DFT results

Compound & Space group & Functional & Energy of formation [eV/atom] \\
\hline
hexagonal Cd(OH)Br & P6_3mc, #186 & r2SCAN+rVV10 & -1.16 \\